Computed values

Ta2PdSe6 (C2/m) / HISS / density of states within about 0.4 eV of the Fermi energy 0.096 states/eV per atom
TaSe2 (R-3m) / rVV10 / density of states within about 0.4 eV of the Fermi energy 0.515 states/eV per atom / Hill-averaged shear modulus G$_{H}$ 20.33 GPa / E$_{VRH}$ 52.23 GPa / single-crystal elastic constant C11 117.3 GPa / single-crystal elastic constant C12 22.46 GPa / single-crystal elastic constant C13 14.18 GPa
Co$_{4}$Ba$_{3}$Ge$_{4}$ (I$\bar{4}$3m), neutral cobalt interstitial (Co$_{i}$), simulation box of 33 atoms / HSE06 (remark: doubtful: a missing or small moment may come from starting with too little spin, or none) / density of states within about 0.4 eV of the Fermi energy 0.505 states/eV per atom
Cu2MnGeSe4 (I-42m), Co substituting for Cu, 1 in 8 / r2SCAN / density of states within about 0.4 eV of the Fermi energy 0.214 states/eV per atom / degree of spin polarisation around E$_{F}$ -50.32 % / cell spin magnetic moment 21.96 μ_B / largest local magnetic moment (spin contribution) 4.246 μ_B